First-principles data

r2SCAN+rVV10 predicts that filled skutterudite Ru4EuSb12 has a formation enthalpy of -0.4 eV/atom.